We ran HSE on NiTeMoO6 (P2_12_12, orthorhombic) (remark: not the ground state) and found that its largest atomic spin magnetic moment is 1.758 Bohr magnetons.
We ran HSE on Cs2MnF2Cl4 (I4/mmm) and found that its largest atomic spin magnetic moment is 3.107 Bohr magnetons.
When Na2MnSnSe4 (I-4) is calculated with HSE, the largest atomic spin magnetic moment is 4.412 Bohr magnetons and the median photon energy hν for optical transitions is 5.743 eV.
We ran HSE on MnMgSe2 (P4/mmm, tetragonal) (pressurized to 2.5 GPa) (remark: not the ground state) and found that its largest atomic spin magnetic moment is 4.658 Bohr magnetons.